Simulation summary

| compound | symmetry | functional | reflectance at a wavelength of 450 nm [%] | reflectance at a wavelength of 550 nm [%] | reflectance at a wavelength of 633 nm [%] | reflectance at a wavelength of 650 nm [%] |
|---|---|---|---|---|---|---|
| AgAuTeS<sub>3</sub> | P2<sub>1</sub>/m | r2SCAN meta-GGA | 37 | 35 | 36 | 35 |